First-principles data

Hf$_{4}$Zr$_{6}$Co$_{9}$AuSn$_{2}$Bi$_{8}$ (space group P-4, No. 81), temperature: 300
functional: DFT (r2SCAN)
largest eigenvalue of κ$_{lat}$ (r2SCAN, phonon BTE, T = 300 K): 8.51 W/(m K)
average lattice thermal conductivity κ$_{L}$ at room temperature without isotope scattering (Boltzmann transport equation, r2SCAN): 7.13 W/(m K)
four-phonon contribution to the total scattering rate of heat-carrying phonons at room temperature (BTE, r2SCAN): 2.5 %
mean free path above which phonons carry half of the heat at room temperature (Boltzmann transport, r²SCAN): 70.8 nm
lattice thermal conductivity along the a axis at room temperature from the Boltzmann transport equation with r2SCAN: 6.32 W/(m K)
lattice thermal conductivity along the b axis at room temperature (BTE, r2SCAN): 6.32 W/(m K)

zircon-type cerium(IV) orthosilicate, temperature: 300
functional: DFT (r2SCAN)
largest eigenvalue of κ$_{lat}$ (r2SCAN, phonon BTE, T = 300 K): 12.97 W/(m K)
average lattice thermal conductivity κ$_{L}$ at room temperature without isotope scattering (Boltzmann transport equation, r2SCAN): 11.24 W/(m K)
four-phonon contribution to the total scattering rate of heat-carrying phonons at room temperature (BTE, r2SCAN): 5.2 %
mean free path above which phonons carry half of the heat at room temperature (Boltzmann transport, r²SCAN): 36.8 nm
lattice thermal conductivity along the a axis at room temperature from the Boltzmann transport equation with r2SCAN: 10.31 W/(m K)
lattice thermal conductivity along the b axis at room temperature (BTE, r2SCAN): 10.31 W/(m K)

V$_{2}$SiSe$_{4}$ (space group Pnma, No. 62), temperature: 300
functional: DFT (r2SCAN)
remark: without scattering by spins
largest eigenvalue of κ$_{lat}$ (r2SCAN, phonon BTE, T = 300 K): 9.78 W/(m K)
average lattice thermal conductivity κ$_{L}$ at room temperature without isotope scattering (Boltzmann transport equation, r2SCAN): 7.91 W/(m K)
lattice thermal conductivity along the a axis at room temperature from the Boltzmann transport equation with r2SCAN: 5.88 W/(m K)
lattice thermal conductivity along the b axis at room temperature (BTE, r2SCAN): 7.13 W/(m K)
κ$_{L}$,c(300 K) from DFT (r2SCAN) + phonon BTE: 9.78 W/(m K)

Cu$_{2}$Ga$_{4}$Te$_{7}$ (space group C2, No. 5), temperature: 300
functional: DFT (r2SCAN)
largest eigenvalue of κ$_{lat}$ (r2SCAN, phonon BTE, T = 300 K): 6.64 W/(m K)
average lattice thermal conductivity κ$_{L}$ at room temperature without isotope scattering (Boltzmann transport equation, r2SCAN): 6.04 W/(m K)
four-phonon contribution to the total scattering rate of heat-carrying phonons at room temperature (BTE, r2SCAN): 9.7 %
mean free path above which phonons carry half of the heat at room temperature (Boltzmann transport, r²SCAN): 142.7 nm
lattice thermal conductivity along the a axis at room temperature from the Boltzmann transport equation with r2SCAN: 6.61 W/(m K)
lattice thermal conductivity along the b axis at room temperature (BTE, r2SCAN): 5.75 W/(m K)

LaNiBi (space group F-43m, No. 216), temperature: 300
functional: DFT (r2SCAN)
largest eigenvalue of κ$_{lat}$ (r2SCAN, phonon BTE, T = 300 K): 3.40 W/(m K)
average lattice thermal conductivity κ$_{L}$ at room temperature without isotope scattering (Boltzmann transport equation, r2SCAN): 3.42 W/(m K)
four-phonon contribution to the total scattering rate of heat-carrying phonons at room temperature (BTE, r2SCAN): 21.6 %
mean free path above which phonons carry half of the heat at room temperature (Boltzmann transport, r²SCAN): 11.6 nm
lattice thermal conductivity along the a axis at room temperature from the Boltzmann transport equation with r2SCAN: 3.40 W/(m K)
lattice thermal conductivity along the b axis at room temperature (BTE, r2SCAN): 3.40 W/(m K)

ZnTe (space group F-43m)
functional: r²SCAN+rVV10
largest eigenvalue of κ$_{lat}$ (r2SCAN, phonon BTE, T = 300 K): 20.38 W/(m K)

LiBO2 (space group I-42d), temperature: 300
functional: DFT (r2SCAN)
largest eigenvalue of κ$_{lat}$ (r2SCAN, phonon BTE, T = 300 K): 37.79 W/(m K)
average lattice thermal conductivity κ$_{L}$ at room temperature without isotope scattering (Boltzmann transport equation, r2SCAN): 36.92 W/(m K)
four-phonon contribution to the total scattering rate of heat-carrying phonons at room temperature (BTE, r2SCAN): 3.7 %
mean free path above which phonons carry half of the heat at room temperature (Boltzmann transport, r²SCAN): 71.7 nm
lattice thermal conductivity along the a axis at room temperature from the Boltzmann transport equation with r2SCAN: 34.66 W/(m K)
lattice thermal conductivity along the b axis at room temperature (BTE, r2SCAN): 34.66 W/(m K)

CsBaP (space group Pnma, No. 62), temperature: 300
functional: r²SCAN+rVV10
largest eigenvalue of κ$_{lat}$ (r2SCAN, phonon BTE, T = 300 K): 1.49 W/(m K)
average lattice thermal conductivity κ$_{L}$ at room temperature without isotope scattering (Boltzmann transport equation, r2SCAN): 1.22 W/(m K)
four-phonon contribution to the total scattering rate of heat-carrying phonons at room temperature (BTE, r2SCAN): 14.8 %
mean free path above which phonons carry half of the heat at room temperature (Boltzmann transport, r²SCAN): 19.4 nm
lattice thermal conductivity along the a axis at room temperature from the Boltzmann transport equation with r2SCAN: 0.96 W/(m K)
lattice thermal conductivity along the b axis at room temperature (BTE, r2SCAN): 1.49 W/(m K)